DFT results

O3 W1 (space group P2_1/c), B in an interstitial position (B_i) | HSE06 (remark: a lower state may be missing; a less sure level; not converged with the cell's size; the host's gap is unsure; this method missed its lab check) | (3+/2+) CTL above the VBM 2.23 eV | (3+/2+) CTL below the CBM 0.87 eV
BCl3 adsorbed on amorphous Al2O3 with 7.2 F per nm², coverage 0.90 per nm², reacted: split into BCl2 (on O) and Cl (on Al), 1 B-Cl bond opened | HSE06-D3//r2SCAN+rVV10 (remark: not checked against measurements; one small patch, and a learned potential made the glass; the surface is metastable, as it has a lower form; other products may be lower) | reaction energy for chemisorption from the gas, with reaction at the surface (negative = exothermic) -2.09 eV
Sb1 Zr2 (space group I4/mmm), r2SCAN structure | LAK + Boltzmann transport with a constant mean free path (remark: the same calculation in r2SCAN missed its lab check; so anisotropic that a polycrystal's value can lie far from the mean) | nH(295 K) from the magnitude of the mean Hall coefficient 2.11 ×10²² cm⁻³ | μ_Hall/ℓ (T = 295 K, MFP ℓ in nm) 1.70 cm²/(V s)
pair of neutral Ar and Ge atoms in vacuum, lowest electronic state found, head-on collision, by centre-of-mass energy | scalar-relativistic LDA (remark: not checked against measurements) | r_min at 1000 eV 0.517 angstrom | r_min at 3000 eV 0.3444 angstrom
*CH3CH(CH3)NC(CH3)NC(CH2)CH3 + *O → *CH3CH(CH3)NC(CH3)NC(CH2)CH2 + *OH on Cu(111) | optB88-vdW//rev-vdW-DF2 (remark: not checked against measurements) | reaction energy at infinite separation of the adsorbed species -0.18 eV
bixbyite In2O3, N in an interstitial position (N_i), charge +2, C1 symmetry, local vibrational mode: the highest of 3 | HSE06 at r2SCAN's lattice (remark: its lab check passed, but had no case like this) | ω_harm 1218 cm⁻¹
wurtzite GaN (space group P6_3mc), Rh at the Ga position (RhGa), net spin 2 μB at charge 0 and 3 μB at charge -1 | HISS + one-dimensional multiphonon theory with HSE06 coupling (remark: such values missed their lab check badly, and real capture can be far faster) | direct nonradiative multiphonon electron capture cross section at room temperature, initial charge state 0 6.6e-20 cm²
low-density amorphous structure of InGaZnO4 at 4.75 grams per cubic centimetre, In atom (bonded to 5 O at 2.01 to 2.35 Å), defect-free, quenched sample 2 | LAK on r2SCAN geometries (remark: such values missed their lab check, which had only other elements; a learned potential made the glass) | ¹¹⁵In nuclear quadrupole coupling constant (C_Q) -188 MHz